First-principles data

MS2 run on SnHfS4, free-standing 2D crystal finished: electron affinity = 6.22 eV
DFT (PBEsol) run on gallium telluride (GaTe), free-standing 2D crystal finished: electron affinity = 3.77 eV
r2SCAN+rVV10 run on Pt3S3Te2Se, free-standing 2D crystal (remark: doubtful) finished: electron affinity = 3.96 eV
DFT (r2SCAN) run on Ti2S2SeTe, sheet, on the lattice of Zr2S2SeTe (remark: doubtful) finished: electron affinity = 5.25 eV
WC run on SnSe2, sheet, +2.4% uniaxial strain in its plane, at right angles to a shortest lattice vector, other dimensions held finished: electron affinity = 5.35 eV
PBE0@PBE run on WSSe, free-standing 2D crystal, +3% biaxial strain in its plane (remark: doubtful) finished: electron affinity = 3.18 eV
PBE+SOC run on AsSbSTe2, free-standing 2D crystal finished: electron affinity = 4.33 eV
DFT (PBEsol) run on SnGeSe2, free-standing 2D crystal, +4.8% biaxial strain in its plane (remark: doubtful) finished: electron affinity = 3.81 eV
HSEsol run on SnSSe, free-standing 2D crystal (remark: doubtful) finished: electron affinity = 5.16 eV
HSE06@PBE run on CdSnS2, free-standing 2D crystal (remark: doubtful) finished: electron affinity = 3.77 eV
PBE+D3(BJ) run on Cd2PI, sheet finished: electron affinity = 3.70 eV
rSCAN run on PbSn3O4, free-standing 2D crystal, -0.8% uniaxial strain in its plane, at right angles to a shortest lattice vector (remark: doubtful) finished: electron affinity = 2.78 eV
DFT (PBEsol) run on NiAsS3, free-standing 2D crystal finished: electron affinity = 4.90 eV
BLYP run on tungsten disulfide (WS2), free-standing 2D crystal finished: electron affinity = 3.51 eV
HSE06@PBE run on cadmium bromide (CdBr2), free-standing 2D crystal finished: electron affinity = 3.64 eV
DFT (PBEsol) run on SbInSe2Te, sheet, on the lattice of SbGaSe2Te (remark: doubtful) finished: electron affinity = 3.99 eV